At the HSE06 + transition-state theory with a kT/h prefactor level, a Si dangling-bond defect (nearest neighbors: two O, one Si) near the Si₀.₇₅Ge₀.₂₅(110)/SiO₂ interface with the Si₀.₇₅Ge₀.₂₅ epitaxially strained to Si (1.4 Å into the amorphous SiO2 from interface 1, total charge 0, reaction: Si-H → bare Si + H on a nearby anion) (remark: one path at one site in one model; this method missed its lab check) shows a log10(k_f/s⁻¹) with zero-point energy correction at 125 °C of -29.5, a log10(k_f/s⁻¹) with zero-point energy correction at 400 °C of -11.9, a zero-point-corrected log10 of the reverse reaction rate in s⁻¹ at 125 °C of 3.0 and a zero-point-corrected log10 of the reverse reaction rate in s⁻¹ at 400 °C of 7.3.

According to r²SCAN + transition-state theory with a kT/h prefactor, a Si dangling bond (backed by three Si, a centre of the Pb family) near the interface of (001) silicon with a Si₂N₂O overlayer (0.8 Å into the Si from interface 1, total charge 0, reaction: Si-H + HF → Si-F + H2) (remark: one path at one site in one model; an end point may not be fully relaxed; not checked against measurements) has a log10(k_f/s⁻¹) with zero-point energy correction at 125 °C of 10.3, a log10(k_f/s⁻¹) with zero-point energy correction at 400 °C of 11.6, a zero-point-corrected log10 of the reverse reaction rate in s⁻¹ at 125 °C of -2.7 and a zero-point-corrected log10 of the reverse reaction rate in s⁻¹ at 400 °C of 3.9.